Ni3Cu on Ni(111) at 50 °C
functional: VASP (RPBE)
energy of the most favorable exchange with the second layer: 0.12 eV
E_ads(CO): -1.58 eV
ν_C–O (on-top CO): 2042 cm-1
degree of surface coverage by CO: 0.50 ML

Cd2BaTeO6 (R3)
functional: DFT-HSE06
calculated band-gap energy: 2.56 eV

RbGeBr3 (R3c)
functional: r2SCAN+rVV10
calculated band-gap energy: 1.33 eV
observed: RbGeBr3 (perovskite): band gap = 2.74 eV

antifluorite PtK2Cl6
functional: r2SCAN+rVV10
crystal density: 3.58 g cm⁻³
formation energy with respect to competing phases: -145 meV/atom
E_coh: 3.28 eV/atom
observed: density = 3.5 g/cm³